Simulation summary

orthorhombic Pd$_3$Cu$_3$Au$_2$ [No. 65], (001)-plane biaxial strain: +2%, cell clamped out of plane by HSE06 -> density of electronic states g(E) within roughly 0.2 eV on either side of the Fermi level 0.239 states/eV per atom
Ru2NiAl3 [P4/mmm], +0.8% uniaxial strain along [001] by AM05 -> density of electronic states g(E) within roughly 0.2 eV on either side of the Fermi level 0.565 states/eV per atom, energy difference ΔE with respect to the unstrained lattice 0.520 meV per atom, tension-positive uniaxial stress 1.990 GPa
orthorhombic Co$_3$AgCu$_4$ [No. 25] by PBEsol -> density of electronic states g(E) within roughly 0.2 eV on either side of the Fermi level 0.768 states/eV per atom, near-E$_F$ spin polarization -56.67 %, largest atomic spin magnetic moment 1.562 μ_B
TiGaF6 [R-3] by r2SCAN -> density of electronic states g(E) within roughly 0.2 eV on either side of the Fermi level 0.661 states/eV per atom, near-E$_F$ spin polarization 100 %, largest atomic spin magnetic moment 0.791 μ_B
orthorhombic CuFeNi$_4$ [No. 47] by PBEsol -> density of electronic states g(E) within roughly 0.2 eV on either side of the Fermi level 1.227 states/eV per atom, near-E$_F$ spin polarization -62.71 %, largest atomic spin magnetic moment 2.639 μ_B
hexagonal CaFe$_5$ [No. 191] by SCAN -> density of electronic states g(E) within roughly 0.2 eV on either side of the Fermi level 0.819 states/eV per atom, near-E$_F$ spin polarization -70.12 %, largest atomic spin magnetic moment 2.823 μ_B
monoclinic Ag$_9$Cu [No. 12] by optB88-vdW -> density of electronic states g(E) within roughly 0.2 eV on either side of the Fermi level 0.245 states/eV per atom
orthorhombic Ni$_3$B$_2$ [No. 71], under uniaxial strain of +2% in the [001] direction by r2SCAN -> density of electronic states g(E) within roughly 0.2 eV on either side of the Fermi level 0.339 states/eV per atom, energy difference ΔE with respect to the unstrained lattice 1.911 meV per atom, tension-positive uniaxial stress 3.757 GPa
cubic Sr$_2$FeZnO$_6$ [No. 225] by r2SCAN+SOC -> density of electronic states g(E) within roughly 0.2 eV on either side of the Fermi level 0.418 states/eV per atom, largest atomic spin magnetic moment 2.494 μ_B, maximum magnitude of the site-projected orbital moment 0.003 μ_B
tetragonal NiAgBi$_4$ [No. 123] by r2SCAN+rVV10 -> density of electronic states g(E) within roughly 0.2 eV on either side of the Fermi level 0.403 states/eV per atom
orthorhombic Sn$_2$S$_3$Se [No. 42], at p = 12 GPa by rVV10 -> density of electronic states g(E) within roughly 0.2 eV on either side of the Fermi level 0.496 states/eV per atom
rhombohedral Ca$_2$CoRh$_3$ [No. 166] by PBEsol -> density of electronic states g(E) within roughly 0.2 eV on either side of the Fermi level 1.063 states/eV per atom, near-E$_F$ spin polarization -35.90 %, largest atomic spin magnetic moment 1.335 μ_B
tetragonal PbZnSe$_2$ [No. 123], using the PbCdSe$_2$ cell parameters by MS-B86bl -> density of electronic states g(E) within roughly 0.2 eV on either side of the Fermi level 0.220 states/eV per atom, average electron speed at the Fermi level 6.395 10⁵ m/s
tetragonal CrPt$_4$ [No. 87] by revTPSS (remark: not the ground state) -> density of electronic states g(E) within roughly 0.2 eV on either side of the Fermi level 1.416 states/eV per atom, near-E$_F$ spin polarization 30.55 %, largest atomic spin magnetic moment 2.733 μ_B
W3Mo2Ru3 [Pm], at 20 GPa by TM -> density of electronic states g(E) within roughly 0.2 eV on either side of the Fermi level 0.937 states/eV per atom
tetragonal La$_2$BiAs [No. 123] by r2SCAN+rVV10 -> density of electronic states g(E) within roughly 0.2 eV on either side of the Fermi level 0.064 states/eV per atom
TiMn2Se6 [P-3m1], at 1 GPa by rev-vdW-DF2 -> density of electronic states g(E) within roughly 0.2 eV on either side of the Fermi level 0.503 states/eV per atom, near-E$_F$ spin polarization -29.29 %, largest atomic spin magnetic moment 2.768 μ_B
orthorhombic Ru$_3$NiAl$_4$ [No. 65], under uniaxial strain of +1.6% in the [001] direction by mBEEF -> density of electronic states g(E) within roughly 0.2 eV on either side of the Fermi level 0.448 states/eV per atom
TaRhNi2 [P4/mmm] by PBEsol -> density of electronic states g(E) within roughly 0.2 eV on either side of the Fermi level 0.302 states/eV per atom, average electron speed at the Fermi level 2.726 10⁵ m/s, G$_{VRH}$ 128.7 GPa, E$_{Hill}$ 331.2 GPa, elastic modulus C$_{11}$ 396.2 GPa, elastic modulus C$_{12}$ 212.7 GPa
monoclinic Ba$_2$Au$_2$Zn [No. 12], (001)-plane biaxial strain: -1.6% by PBEsol -> density of electronic states g(E) within roughly 0.2 eV on either side of the Fermi level 0.625 states/eV per atom, energy difference ΔE with respect to the unstrained lattice 2.407 meV per atom, mean in-plane stress (negative in compression) -0.856 GPa
tetragonal Ca$_2$Ni$_4$AgSb$_3$ [No. 115], using the Ca$_2$Pd$_4$AgSb$_3$ cell parameters by MS1 (remark: doubtful) -> density of electronic states g(E) within roughly 0.2 eV on either side of the Fermi level 0.618 states/eV per atom
TiSn2S4Se2 [C2/m], on the lattice of ZrSn2S4Se2 by LDA -> density of electronic states g(E) within roughly 0.2 eV on either side of the Fermi level 0.225 states/eV per atom
hexagonal LuZr$_8$ [No. 191] by HSE06 -> density of electronic states g(E) within roughly 0.2 eV on either side of the Fermi level 0.458 states/eV per atom
tetragonal AgInSb [No. 107] by PBEsol -> density of electronic states g(E) within roughly 0.2 eV on either side of the Fermi level 0.419 states/eV per atom, average electron speed at the Fermi level 8.644 10⁵ m/s
CaRuCuSi2 [I-4m2] by OFR2 -> density of electronic states g(E) within roughly 0.2 eV on either side of the Fermi level 0.544 states/eV per atom
CsCl-type indium monotelluride by LDA -> density of electronic states g(E) within roughly 0.2 eV on either side of the Fermi level 0.687 states/eV per atom, average electron speed at the Fermi level 7.204 10⁵ m/s
La4O3 [I4/mmm], -0.5% biaxial strain in the (001) plane by HSE06 -> density of electronic states g(E) within roughly 0.2 eV on either side of the Fermi level 0.437 states/eV per atom
rock-salt gallium(II) telluride, under uniaxial strain of -0.75% in the [001] direction by rSCAN -> density of electronic states g(E) within roughly 0.2 eV on either side of the Fermi level 0.390 states/eV per atom, average electron speed at the Fermi level 11.50 10⁵ m/s, energy difference ΔE with respect to the unstrained lattice 0.215 meV per atom, tension-positive uniaxial stress -0.488 GPa
tetragonal Pd$_4$NiCuGa$_2$ [No. 123] by MS1 -> density of electronic states g(E) within roughly 0.2 eV on either side of the Fermi level 0.459 states/eV per atom
tetragonal Fe$_4$N$_3$ [No. 139] by r2SCAN -> density of electronic states g(E) within roughly 0.2 eV on either side of the Fermi level 0.697 states/eV per atom, near-E$_F$ spin polarization -16.44 %, largest atomic spin magnetic moment 2.734 μ_B
orthorhombic AgZn$_5$ [No. 65], (001)-plane biaxial strain: -2.4% by r2SCAN -> density of electronic states g(E) within roughly 0.2 eV on either side of the Fermi level 0.283 states/eV per atom, mean in-plane stress (negative in compression) -2.836 GPa
Mo2NiPt [Pmm2], at 2 GPa by r2SCAN -> density of electronic states g(E) within roughly 0.2 eV on either side of the Fermi level 0.761 states/eV per atom, average electron speed at the Fermi level 3.490 10⁵ m/s